DFT results

Calculations on LaTe3 (space group Cmcm) with r2SCAN+rVV10 yield a width of hyperbolic range of 1.90 eV and a mean interband ε2 from 800 to 2500 nm of 13.